Crystal, Symmetry, System, Method, Remark, Result
monoclinic hafnium oxide, -, "Al-Sn pair (Al_Hf–Sn_Hf), in its lowest form at each charge", DFT-r2SCAN, not checked against measurements, "minimum eigenvalue of the elastic dipole tensor P(q = -3), electron chemical potential at the VBM (positive for a defect that expands the host) 1.8 eV; intermediate principal value of the elastic dipole tensor (positive = expansive) for charge state -3, Fermi level at the VBM 12.8 eV; largest principal value of the elastic dipole tensor in charge state -3 with the Fermi level at the VBM (positive for lattice expansion) 28.6 eV"
alpha-Al2O3, R-3c, "La on Al's site next to Y on Al's site, in its lowest form at each charge", DFT-HSE06, not checked against measurements, "lowest eigenvalue of the elastic dipole tensor in charge state 0 (positive for lattice expansion) 29.8 eV; second-largest principal component of the elastic dipole tensor for charge state 0 (positive if the defect expands the lattice) 57.5 eV; P1 in the 0 charge state (elastic dipole principal values ordered P1 ≥ P2 ≥ P3, positive for dilatation of the crystal) 60.4 eV"
β-Ga2O3, C2/m, "N on O's site next to Zn on Ga's site, in its lowest form at each charge", DFT-HSE06, the pair may not be bound; not checked against measurements, "minimum eigenvalue of the elastic dipole tensor P(q = -2), electron chemical potential at the VBM (positive for a defect that expands the host) 8.9 eV; intermediate principal value of the elastic dipole tensor (positive = expansive) for charge state -2, Fermi level at the VBM 10.6 eV; largest principal value of the elastic dipole tensor in charge state -2 with the Fermi level at the VBM (positive for lattice expansion) 11.0 eV"
wurtzite GaN, P63mc, "S on N's site next to a vacancy of N, in its lowest form at each charge", DFT-HSE06, not checked against measurements, "minimum eigenvalue of the elastic dipole tensor P(q = +1), electron chemical potential at the VBM (positive for a defect that expands the host) 9.5 eV; intermediate principal value of the elastic dipole tensor (positive = expansive) for charge state +1, Fermi level at the VBM 12.2 eV; largest principal value of the elastic dipole tensor in charge state +1 with the Fermi level at the VBM (positive for lattice expansion) 19.9 eV"